With r2SCAN+U+rVV10, we obtain for NiPdF$_{2}$ (space group R$\bar{3}$m) an ε$_{1}$ at 633 nm of -2.1 and an imaginary part of the dielectric function at 633 nm of 4.3.